Task: estimate the r²SCAN on r²SCAN+rVV10 geometries result for a surface Mo atom (bonded to 10 Mo, and to 2 O of the adsorbate; 0.1 Å above the adsorbate-free surface's top heavy atom; one of 2 alike) beside reacted RuO4 (split into ORu (on Mo) and 3 × O (on Mo)) on clean Mo(110) (coverage 0.89 per nm²) (remark: other products may be lower).
Answer: Bader effective charge of molybdenum in the ground state 0.57 e and Mo Bader charge (core-hole state, incl. hole charge) 0.14 e